Simulation summary

Crystal & Space group & Method & Result \\
\hline
Heusler CuNi2Sb & - & r2SCAN & density 9.67 g/cm³; energy above competing phases 67 meV/atom; cohesive energy 4.00 eV/atom; states at Fermi level 0.47 per eV per atom \\
NaErCl4 & P2/c & r2SCAN+rVV10 & volume 26.1 Å³/atom \\
ordered Ba0.5Sr0.5CO3 & P21/m, #11 & r2SCAN & density 4.08 g/cm³; energy above competing phases 5 meV/atom; cohesive energy 6.06 eV/atom \\
oxygen-bridged dimer H2N–Si–O–Si(NH)–F at an applied strain of −1.7% & - & VASP (PBE, half hole) & Si 2p shift of the left atom 1.54 eV; Si 2p shift of the right atom 2.17 eV \\